{"compound": "CrSbS", "space_group": "P213, #198", "system": "at a temperature of 300 K", "method": "r2SCAN meta-GGA", "frequency below which phonons contribute 50% of κL [1/cm]": 60, "frequency below which phonons contribute 90% of κL [1/cm]": 100}
{"compound": "Tb3Si2S8I", "space_group": "C2/c", "system": "at 600 K", "method": "r2SCAN meta-GGA", "intragrain lattice thermal conductivity along a for a grain size of 100 nm [W/mK]": 0.42, "single-grain lattice thermal conductivity κl (b axis, 100 nm grain) [W/mK]": 0.49, "single-grain lattice thermal conductivity κl (c axis, 100 nm grain) [W/mK]": 0.57}
{"compound": "Sr2SeS", "space_group": "R-3m, #166", "system": "p-type carriers", "method": "r2SCAN + spin-orbit coupling", "thermoelectric power (TEP) at 900 K with doping of 1e+18 per cubic centimetre [uV/K]": 685, "thermoelectric power (TEP) at 900 K with doping of 1e+19 per cubic centimetre [uV/K]": 487, "thermoelectric power (TEP) at 900 K with doping of 1e+20 per cubic centimetre [uV/K]": 295, "thermoelectric power (TEP) at 900 K with doping of 1e+21 per cubic centimetre [uV/K]": 139}
{"compound": "Li2CeP2 (lithium cerium phosphide)", "space_group": "P-3m1, #164", "method": "r2SCAN meta-GGA", "volume per atom [Å³/atom]": 19.9}
{"compound": "Ca2MnTaO6 (calcium manganese tantalum oxide)", "space_group": "P21/m, #11", "system": "at a temperature of 600 K", "method": "r2SCAN+U", "intragrain lattice thermal conductivity along a for a grain size of 100 nm [W/mK]": 2.3, "single-grain lattice thermal conductivity κl (b axis, 100 nm grain) [W/mK]": 2.9, "single-grain lattice thermal conductivity κl (c axis, 100 nm grain) [W/mK]": 2.2}
{"compound": "Li6O(PO4)Br", "space_group": "F-43m, #216", "method": "r2SCAN meta-GGA", "calculated band-gap energy [eV]": 6.16}
{"compound": "Rb2CuVS4 (rubidium copper vanadium sulfide)", "space_group": "Fddd, #70", "method": "r2SCAN+rVV10", "average on-site force constant of Rb [N/m]": 30, "average on-site force constant of Cu [N/m]": 98, "average on-site force constant of V [N/m]": 397, "average on-site force constant of S [N/m]": 138}
{"compound": "BaSrSi4O4N4", "space_group": "P1, #1", "method": "r2SCAN meta-GGA", "remark": "signs depend on the cell's orientation", "second harmonic generation (SHG) coefficient d12 [pm/V]": -0.33, "second harmonic generation (SHG) coefficient d32 [pm/V]": 0.32, "second harmonic generation (SHG) coefficient d14 [pm/V]": 0.03, "second harmonic generation (SHG) coefficient d11 [pm/V]": -0.02}